Calculated properties

| crystal | space group | system | method | remark | result |
|---|---|---|---|---|---|
| (-111) face of bare monoclinic ZrO$_2$ | - | ordered monolayer of the thiol C12H10S (R-SH → RS* + H*, R = biphenyl-4-yl, H* on a surface anion), 2.25 molecules per square nanometre, with 1 in the computational cell | BEEF-vdW on rev-vdW-DF2 geometries | this kind of calculation missed its lab check; such changes were mostly too negative | coating-induced work function change Δφ from the vacuum level shift under flat-band conditions -0.45 eV |
| fluorinated β-Ga2O3(010), with 2.9 terminal F and 8.7 bridging F per nm² | - | etch step HF(g) → F (on 1 Ga) + H (on 1 O) (HF splitting its H-F bond, starting over Ga and O), 1.37 nm² slab model | r2SCAN+rVV10 | the surface is metastable, as it has a lower form | fluorine–hydrogen separation in the transition state for the bond that breaks 1.15 Å; lower limit of the transition-state imaginary vibrational frequency 560 cm⁻¹ |
| alpha-quartz silicon(IV) oxide | P3$_2$21 | arsenic-for-silicon substitution (As$_{Si}$), spin-polarized, total moment 1 μB at charge state 0 and 0 μB at charge state -1 | HSE06 | one charge is never the lowest (negative U); such energies were too low in their lab check | vertical emission energy for radiative capture of an electron by the defect in charge state 0 1.65 eV; vertical photoionisation energy for electron release from charge state -1 5.05 eV; E$_{em}$ for hole capture at q = -1 (vertical, if radiative) 2.77 eV; vertical photoionisation energy for hole release from charge state 0 6.17 eV |
| the product complex of the gas-phase protolysis RuCp2 + N2H4 → Ru(NH2NH)Cp + CpH | - | singlet | PBE0-D3(BJ)//ωB97X-D3(BJ) | not checked against measurements | enthalpy relative to the separated reactants at 298 K 115.5 kJ mol⁻¹ |
| the reaction CH3NH* → CH3N* + H* on Si-terminated tetragonal MoSi2(112) | - | - | harmonic transition-state theory on rev-vdW-DF2 | this method missed its lab check on barriers | log10(k$_1$/s⁻¹), forward step, T = 200 °C -3.1; log10(k$_1$/s⁻¹), forward step, T = 300 °C -0.4; log10(k$_1$/s⁻¹), forward step, T = 400 °C 1.4; log10 of the reverse rate constant in s⁻¹ at 300 °C, per site at unit coverages -1.2 |
| amorphous HfO2 with 6.7 OH per nm² | - | (cyclopentadienyl)tris(dimethylamido)hafnium adsorbed on a full inhibitor layer of butanoic acid (bound by nPrCOOH + OH* → C4H7O2* + H2O; 5.0 per nm²), less one molecule per cell,, 1.19 nm² cell | ωB97M-V//r2SCAN+rVV10 | not checked against measurements; one patch of a glass that a learned potential made | adsorption energy for molecular (undissociated) adsorption, negative if favorable -1.16 eV |
| InGaZnO4 | P2/m | Ir on Ga's site, with its cations ordered, net spin 1 μB at charge +3 and 0 μB at charge +2 | r2SCAN | one charge would lose its carrier to a band; such values missed their lab check | accepting-mode phonon energy ħΩ for charge state +3, along the +3/+2 configuration coordinate 25 meV; relaxation energy in charge state +2, from the equilibrium geometry of charge state +3 0.63 eV; mean number of phonons emitted (Huang–Rhys factor) on relaxing in charge state +2 from the charge +3 geometry 16; accepting-mode phonon energy ħΩ for charge state +2, along the +3/+2 configuration coordinate 30 meV; emission FWHM at 0 K for electron capture in charge state +3 0.42 eV |
| Si-substituted HfO$_2$ (monoclinic, P21/c) with a Si cation fraction of 6.25% | - | on a (001) polar-phase template at -3% epitaxial strain, in its own energetically favored orientation, one Hf$_{30}$Si$_2$O$_{64}$ quasirandom configuration | r2SCAN+rVV10 | not checked against measurements | energy difference from the polar Pca2_1 film, E − E$_{film}$(Pca2_1) -35.8 meV per formula unit |